First-principles data

Calculations on one Sr interstitial in phosphorus-doped silica glass with one P per eight Si (charge state q = 0, lowest-energy site per supercell, averaged over supercells) with r²SCAN (remark: this method missed its lab check; the glass is a bond-switching model) yield a first-neighbour distance of the Sr atom of 2.31 Å.